{"formula": "AuCu3-type YSn3", "case": "(111)-oriented surface, 5.4 Å film", "xc": "PBEsol", "remark": "doubtful", "electronic DOS in a window of about ±0.2 eV centered on the Fermi energy [states/eV per atom]": 0.706}
{"formula": "W3Mo2", "sg": "#69", "case": "(010)-oriented surface, 6.7 Å film", "xc": "optB88-vdW", "electronic DOS in a window of about ±0.2 eV centered on the Fermi energy [states/eV per atom]": 0.901}